Simulation summary

1. reaction Ta(N(CH3)2)(NH)* → Ta(HN(CH3)2)N* on N-terminated ε-TaN(10-11): harmonic transition-state theory on RPBE//rev-vdW-DF2 log10 of the forward rate constant in s⁻¹ (200 °C) -0.1, log10 of the forward rate constant in s⁻¹ (300 °C) 2.4, log10 of the forward rate constant in s⁻¹ (400 °C) 4.1, log10 of the backward rate constant in s⁻¹ (300 °C) 3.7
2. reaction Ir(EtCp)(cod)* → Ir(cyclo[CCH2CH2CHCHCH2CH2CH])(EtCp)* + H* on Ir(111) precovered with 5.6 NH per nm², 1.61 nm² cell, cod: 1,5-cyclooctadiene: rev-vdW-DF2 (remark: this method missed its lab check on clean surfaces' barriers; the layer has a lower arrangement that the search missed; the layer rearranges into a higher form than its reference, and a lower one may exist; the search may have missed a lower arrangement of the layer) activation barrier from the adsorbed reactant 1.34 eV